Computed values

With r²SCAN+rVV10, we obtain for Pm-3m Ti3InN(110) on P21/c La2SiO5(010) a shortest nearest-neighbor distance across the interface of 1.92 Å and an interfacial dipole of 1.72 eV.

With HSE06 with spin–orbit coupling, we obtain for InAs1−xPx (x = 0.8125)/indium phosphide, pseudomorphic on InP(110) a conduction band offset of InP with respect to InAs0.1875P0.8125 of 0.061 eV, a valence band offset of InAs0.1875P0.8125 with respect to InP of 0.142 eV, a computed Eg(InAs0.1875P0.8125) of 1.180 eV and a computed Eg(InP) of 1.384 eV.

Calculations on yttrium fluoride (010) (Pnma) on zinc germanium phosphide (110) (I-42d) with r²SCAN+rVV10 with HSE06 band edges yield a valence band offset of YF3 with respect to ZnGeP2 of -5.00 eV and a conduction band offset of YF3 with respect to ZnGeP2 of 3.45 eV.

With r²SCAN+rVV10, we obtain for the Ti2AlC(0001) (P6_3/mmc)/tin telluride (111) (Fm-3m) interface a shortest nearest-neighbor distance across the interface of 2.68 Å and an interfacial dipole of 1.02 eV.

With r²SCAN+rVV10, we obtain for monoclinic tungsten trioxide-type tungsten trioxide (001) with a palladium(111) overlayer (remark: this method failed a lab check: a work of adhesion's change between two substrates) a work of separation of 0.74 J/m2, a W_adh (upper limit 2 × metal surface energy) of 0.74 J/m2 and an equilibrium contact angle of 127 °.

Calculations on amorphous Sm0.7Si0.3O1.65 on 4H-SiC with r²SCAN with hybrid band edges (remark: a learned potential made the glass; 4f levels left out) yield a hole injection barrier of 2.317 eV.

With r²SCAN+rVV10, we obtain for zircon-type zirconium silicate (101) with a titanium nitride (001) overlayer a film–substrate separation of 2.08 Å.

With r²SCAN+rVV10, we obtain for the ML WSSe (S side down)/tantalum(110) interface an unrelaxed separation energy per unit area of 1.787 J/m2, a vertical separation dz at the interface of 2.237 Å, a contact work function of 4.982 eV and a sheet-induced vacuum level shift of -1.019 eV.

Calculations on the SrBi2O4(100) (C2/m)/Ga4GeO8(001) (C2/m) interface with r²SCAN+rVV10 yield a work of separation of 0.39 J/m2, a shortest nearest-neighbor distance across the interface of 3.11 Å and an interfacial dipole of -0.71 eV.

Calculations on crystalline ScZr on amorphous HfO2 with r2SCAN meta-GGA (remark: a learned potential made the glass; this method failed its lab check) yield an eWF of 3.486 eV.

Calculations on zirconia(−111) (baddeleyite type) with a tin(100) overlayer with r²SCAN+rVV10 with HSE06 band edges yield a barrier height ΦBn of 1.29 eV.

With HSE06 hybrid DFT, we obtain for CSi [P63mc (6H)] a computed bandgap energy of 2.91 eV.

With r²SCAN+rVV10, we obtain for the tantalum diarsenide (10-1) (C2/m)/LSO(20-1) (C2/c) interface a shortest nearest-neighbor distance across the interface of 2.27 Å and an interfacial dipole of 0.33 eV.

Calculations on the ML tin monoxide/1T-TaS2 interface with r²SCAN+rVV10 with HSE06 band edges (remark: this method failed a lab check: a barrier's change between two contacts, against spectra) yield a barrier height ΦBn of 2.711 eV and a barrier height ΦBp of 1.278 eV.

Calculations on SrxCa1−xSnO3 (x = 0.5)/K0.5Ag0.5Ta0.5Nb0.5O3, pseudomorphic on KTaO3(001) with a dielectric-dependent hybrid with spin–orbit coupling (remark: this method failed a lab check: barrier for electrons) yield a conduction band offset of K0.5Ag0.5Ta0.5Nb0.5O3 with respect to Sr0.5Ca0.5SnO3 of -0.611 eV.

Calculations on Er5Si3 on α-Ga2O3(0001) with r²SCAN with HSE06 band edges (remark: this method failed its lab check; 4f levels left out) yield a barrier height ΦBn of -0.04 eV and a barrier height ΦBp of 4.66 eV.